TASK gives an interface-adjacent H interstitial in the Al2O3/GaN(0001) heterostructure (amorphous Al2O3 side of interface 1, 5.1 Å in, GaN Ga face (0001), bonds to 1 O when q = +1, to 1 Al when q = -1) (remark: one site in one model; includes a wider rearrangement of the stack; the H stays a proton, with its electrons on the stack's own atoms; the same calculation in HSE06 missed its lab check) an effective correlation energy U (charge 0) of -4.07 eV.
harmonic transition-state theory on rev-vdW-DF2 predicts that CHCHC* → CHC* + CH* on Si-terminated tetragonal WSi2(112) (remark: this method missed its lab check on barriers; the surface itself rearranges; a much lower path may exist) has a log10 of the backward rate constant in s⁻¹ (300 °C, per site at unit coverages) of -5.6.
r²SCAN with a full core hole predicts that a hydroxyl's O at interstitial H (charge +1) in low-density a-InGaZnO4 model with ρ = 5.24 g·cm⁻³ (remark: such values missed their lab check; a learned potential made the glass; some sites aren't minima in HSE06; some sites include a lasting rearrangement of the glass) has a shift of the onset of the O K-edge absorption (relative to the same atom without the defect, highest of 16 sites) of 2.48 eV, a scatter (1σ) of the shift of the onset of the O K-edge absorption (over 16 sites) of 0.28 eV, a shift of the onset of the O K-edge absorption (relative to the same atom without the defect, mean over the 3 sites where it's bonded to 1 Ga and 1 Zn) of 1.65 eV, a shift of the onset of the O K-edge absorption (relative to the same atom without the defect, mean over the 3 sites where it's bonded to 2 In and 1 Zn) of 2.20 eV, a shift of the onset of the O K-edge absorption (relative to the same atom without the defect, mean over the 3 sites where it's bonded to 1 In and 1 Ga) of 1.96 eV and a shift of the onset of the O K-edge absorption (relative to the same atom without the defect, mean over the 3 sites where it's bonded to 1 In and 2 Zn) of 2.20 eV.
r²SCAN+rVV10//rev-vdW-DF2 predicts that the reaction Mo((CH3)3CN)2Cl2* + Si* → Mo((CH3)3CN)2Cl* + SiCl* on Mo(110) (remark: this method puts whole depositions too far uphill) has a reaction energy (each species adsorbed separately) of 0.72 eV.
transition-state theory on rev-vdW-DF2//r²SCAN+rVV10 predicts that the reaction W(CO)6 → W(CO)5* + CO at a full inhibitor layer of aniline (bound by aniline + OH* → C6H6N* + H2O; 4.5 per nm²) on a-Al2O3 slab with 7.2 surface OH per nm² (supercell area 1.11 nm², p_gas = 10 Pa) (remark: not checked against measurements; from a constrained structure, not a true saddle; one patch of a glass that a learned potential made; the final products' energy is unknown; the slab has a lower form; with estimated vibrations) has a log10 of the net rate per site in s⁻¹, ignoring competing reactions (150 °C) of -86.1, a log10 of the net rate per site in s⁻¹, ignoring competing reactions (250 °C) of -69.7 and a log10 of the net rate per site in s⁻¹, ignoring competing reactions (350 °C) of -58.6.
scalar-relativistic ωB97M-V gives an isolated He⁰–He⁰ atom pair (pair energy minus the sum of the isolated-atom energies, lowest state found) (remark: the same calculation in r2SCAN missed its lab check on noble gases' repulsion below 80 eV) an interaction energy (1.2 Å apart) of 1.759 eV, an interaction energy (1.3 Å apart) of 1.160 eV, an interaction energy (1.4 Å apart) of 0.760 eV, an interaction energy (1.5 Å apart) of 0.495 eV, an interaction energy (1.6 Å apart) of 0.319 eV and an interaction energy (1.8 Å apart) of 0.130 eV.
B2GP-PLYP-D3(BJ)//ωB97X-D3(BJ) gives gaseous IrHCl⁻ (triplet, anion of: chlorohydridoiridium) (remark: the singlet is spin-contaminated, so the true gap is probably about twice this) an electronic energy of the singlet relative to the triplet of 0.43 eV.
r2SCAN predicts that a Ga atom (bonded to 4 O; 3.88 Å from the defect) at an O vacancy holding one H (charge -1; as H on metal; the missing O was bonded to 2 In and 1 Ga; nearest metals Ga at 1.8 Å, In at 1.8 Å, In at 2.0 Å, Ga at 3.2 Å and Ga at 3.2 Å) in a-InGaZnO (In:Ga:Zn = 1:3:2) (remark: not checked against measurements; a learned potential made the glass; it may ionize in a larger cell; metals trap two of the electrons, and in HSE06 such forms are almost never as stable as charge +1; without the cell's charged background, about 0.2 eV higher per unit of positive charge; with the core hole its sign may differ) has an initial-state Ga 1s binding-energy shift (relative to its element's mean in the defect-free film) of 0.05 eV and an initial-state Ga 1s binding-energy shift (relative to the same atom without the defect) of 0.14 eV.
ωB97M-V//r²SCAN+rVV10 gives the reaction In* + 3 HCl(g) + 2 THF(g) → In vacancy holding 3 H + InCl3(THF)2(g) at a top In atom (originally bonded to 5 O) on clean bixbyite In2O3(111) (simulation cell with a 1.78 nm² cross-section parallel to the surface) (remark: not checked against measurements) an overall reaction energy per atom removed of -3.33 eV.
optB88-vdW//rev-vdW-DF2 predicts that the CHCH(O)CHC adsorbate on Ir(111) (remark: the same calculation in rev-vdW-DF2 missed its lab check) has a formation energy (against CH4(g), H2O(g) and H2(g)) of 4.87 eV.
transition-state theory on rev-vdW-DF2//r²SCAN+rVV10 predicts that the reaction N-H* + GaEt3 → N-GaEt2* + C2H6 (first ligand exchange) on β-Si3N4(0001) with 6.0 NH2 and 6.0 NH per nm² (1.50 nm² cell) (remark: r2SCAN+rVV10 missed its lab check on barriers) has a log10 of the rate constant of crossing the barrier in s⁻¹ (from the adsorbed state, 100 °C) of -3.3, a log10 of the rate constant of crossing the barrier in s⁻¹ (from the adsorbed state, 200 °C) of 0.1, a log10 of the rate constant of crossing the barrier in s⁻¹ (from the adsorbed state, 300 °C) of 2.3 and a log10 of the rate constant of crossing the barrier in s⁻¹ (from the adsorbed state, 400 °C) of 3.8.
BEEF-vdW on rescaled rev-vdW-DF2 geometries predicts that Si in place of one Ti atom 1.0 Å below the Si-terminated C54-TiSi2(111) surface (shortest axis a, longest axis c) (remark: the same calculation in rev-vdW-DF2 missed its lab check on pure metals; the clean surface is partly reconstructed; a whole plane shifted sideways, so it may depend on the slab's size) has a substitution energy (Si taken from solid Si, Ti returned to solid Ti) of 2.66 eV and a segregation energy (from the like site 4.7 Å deep, negative if this site is favored) of -1.43 eV.